DFT results

| Formula | Symmetry | Method | Calculated VBM–CBM gap [eV] |
|---|---|---|---|
| Rb3Y18Sn4Se17 | Cm | DFT (r2SCAN) | 0.00 |